La3Fe2N3P2 (space group No. 139) by r2SCAN+rVV10 -> density of states within about 0.2 eV of the Fermi energy 0.391 states/eV per atom
(010)-oriented HfAu5 surface (space group No. 65), 6.0 Å thick film by HISS -> density of states within about 0.2 eV of the Fermi energy 0.641 states/eV per atom
(110)-oriented Ge2SbTe4 surface (space group No. 12), 3.9 Å thick film by r2SCAN+SOC -> density of states within about 0.2 eV of the Fermi energy 0.470 states/eV per atom
(100)-oriented Yb3Co surface (space group No. 62), 10.7 Å thick film by HSE -> density of states within about 0.2 eV of the Fermi energy 0.526 states/eV per atom